First-principles data

reaction Rh(acac)(cod)* → Rh(cyclo[CH2CH2CHCHCH2CHCHCH])(acac)* + H* on Rh(111) precovered with 5.7 NH per nm², 1.57 nm² cell, acac: acetylacetonate, cod: 1,5-cyclooctadiene
functional: harmonic transition-state theory on RPBE//rev-vdW-DF2
remark: may be too fast, as any rise to the separated fragments isn't counted
base-10 logarithm of the reaction probability per incident gas molecule at 300 °C, if not blocked by the layer: -43.4

the reaction Ti(CH3)2Cp2* → Ti(cyclo[CCHCHCHCH])(CH3)2(Cp)* + H* on Si-terminated C49-TiSi2(021) (axes a < c < b)
functional: harmonic transition-state theory on rev-vdW-DF2
remark: this method missed its lab check on barriers; the barrier may be far too high, as the path may not begin at the reactant's lowest pose
lg(k_fwd/s⁻¹) at 200 °C: -0.4
lg(k_fwd/s⁻¹) at 300 °C: 2.1
lg(k_fwd/s⁻¹) at 400 °C: 3.8
log10 of the reverse rate constant in s⁻¹ at 300 °C, per site at unit coverages: -0.2
log₁₀ of the surface reaction probability per collision from the gas phase at 300 °C: -5.6

Mg and Hf co-doped wurtzite AlN (8.33% and 8.33% of cation sites, respectively), (0001) film at -1% biaxial strain, one quasi-random Al40Mg4Hf4N48 cell, single domain
functional: r²SCAN+rVV10
electronic (clamped-ion) part of the piezoelectric coefficient e33: -0.49 C/m2
ionic contribution to the piezoelectric coefficient e33: 2.17 C/m2
clamped-ion elastic constant C33: 451 GPa

a-InGaZnO4 at a low density of 5.24 g/cm³, O atom (bonded to 2 In, 1 Ga and 1 Zn; 2.74 Å from the defect) at an O vacancy (charge +2; the missing O was bonded to 1 In, 1 Ga and 1 Zn; nearest metals In at 2.2 Å, Zn at 2.7 Å, Ga at 2.8 Å, Zn at 3.0 Å and Zn at 3.2 Å)
functional: LAK on r²SCAN geometries
remark: such values missed their lab check; a learned potential made the glass
oxygen-17 quadrupolar coupling C_Q: 3.14 MHz

4H-SiC [P63mc], Sn substitutional on C (Sn_C), on the 2b site with 4 Si neighbours at a mean 1.88 Å, in the growth that favours it most, with chemical potentials relative to the elements of 0 eV for Sn and -0.59 eV for C
functional: r²SCAN with HSE06 band edges
remark: not converged with the cell's size; an unsure finite-size correction; not checked against measurements
energy of formation for net charge +3 with the electron chemical potential at the VBM: 5.95 eV

gas-phase EI fragmentation pathway RhHF2 + e⁻ → RhF2 + H⁺ + 2e⁻
functional: B2GP-PLYP-D3(BJ)//ωB97X-D3(BJ)
remark: not checked against measurements
thermochemical threshold at 0 K: 15.55 eV

free-standing Hf0.5Zr0.5O2 slab (parent phase: polar orthorhombic Pca21, orientation: (011), cation layers: 8), polar axis c, Hf and Zr in alternate planes, at -3% biaxial strain, bare, faces named by its polarization as cut
functional: HSE06 on r²SCAN+rVV10 geometries
remark: not checked against measurements; the film left that phase as it relaxed, and what it became depends on the search
slab excess energy over the equally strained bulk, divided by the combined area of both faces: 1.124 J/m2
ΔE vs. unstrained bulk m-phase (P21/c): 450.8 meV per cation
E_vac(P+ face) − E_vac(P− face): 0.00 eV

amorphous indium gallium oxide with an atomic In:Ga ratio of 2:1, O atom (bonded to 3 In and 1 Ga; 2.50 Å from the defect) at an O vacancy holding two H (charge +2; as one H on metal and a hydroxyl; the missing O was bonded to 4 In; nearest metals In at 2.1 Å, In at 2.2 Å, In at 2.3 Å, In at 2.6 Å and In at 3.6 Å)
functional: r2SCAN meta-GGA
remark: such values missed their lab check; a learned potential made the glass
oxygen-17 quadrupolar coupling C_Q: 2.51 MHz
asymmetry parameter η of the electric field gradient tensor: 0.69

gaseous SiH3SiHSiH2SiH3
functional: ωB97M-V//ωB97X-D3(BJ)
remark: not checked against measurements
ionization energy (adiabatic): 6.58 eV

single Ru adatom on Cu(100) with Mn in a quarter of its top layer
functional: r²SCAN+rVV10
remark: this method missed its lab check on metal adatoms; functionals disagree on its spin; the added element's arrangement is assumed
adsorption energy relative to the free atom (negative = bound): -4.122 eV

bond-breaking step that turns adsorbed SiCl3CH2CHCH2 into adsorbed SiCl2CH2CHCH2 plus chlorine adatom on Co/Si-terminated CoSi(100)
functional: RPBE//rev-vdW-DF2
remark: not checked against measurements; an adsorbed state has a lower form, perhaps behind a barrier
reaction energy with each species adsorbed separately: -1.03 eV

fcc Ir(111) junction with an Cl areal density of 12.1 × 10¹⁸ m⁻² between the two Ir leads, listed from the bottom up, close-packed rows parallel, the two leads twinned
functional: r2SCAN meta-GGA
remark: this method missed its lab check; an idealized interface; a small or negative work is unsure
smallest work of separation among the possible fracture planes: 0.05 J/m2

amorphous gallium zinc oxide with an atomic Ga:Zn ratio of 1:2, O atom (bonded to 4 Zn at 1.92 to 2.05 Å), defect-free, quenched sample 1
functional: r2SCAN meta-GGA
remark: such values missed their lab check; a learned potential made the glass; the sign means little, as η is near 1
oxygen-17 quadrupolar coupling C_Q: 2.02 MHz
asymmetry parameter η of the electric field gradient tensor: 0.92

amorphous In-Zn oxide (In:Zn = 1:1), Zn atom (bonded to 4 O at 1.90 to 2.00 Å), defect-free, quenched sample 4
functional: r²SCAN with semicore states
remark: such values missed their lab check; a learned potential made the glass
C_Q(⁶⁷Zn): -13.8 MHz

gas-phase reaction PH2(hmds) → PH + SiMe3(NHSiMe3), hmds: bis(trimethylsilyl)amido
functional: transition-state theory on r²SCAN-D4//PBE0-D3(BJ)
remark: not checked against measurements; the products need a change of spin
base-10 logarithm of the high-pressure limiting rate constant (in s⁻¹) at 200 °C: -10.3
base-10 logarithm of the high-pressure limiting rate constant (in s⁻¹) at 300 °C: -6.1
base-10 logarithm of the high-pressure limiting rate constant (in s⁻¹) at 400 °C: -3.2

gaseous Li(O2CH), name: (formato)lithium
functional: binary-encounter-Bethe (BEB) theory on Hartree-Fock orbitals with an ωB97M-V threshold
remark: not checked against measurements
Maxwellian EII rate coefficient at kT_e = 2 eV: 1e-16 m³/s
Maxwellian EII rate coefficient at kT_e = 3 eV: 9.1e-16 m³/s
Maxwellian EII rate coefficient at kT_e = 5 eV: 6.5e-15 m³/s
Maxwellian EII rate coefficient at kT_e = 10 eV: 3.7e-14 m³/s